Simulation summary

wurtzite ZnO in P63mc (at 8 GPa) was studied in DFT (PBEsol), where its lowest optical phonon at the zone centre (negative if imaginary) equals 80.76 cm⁻¹.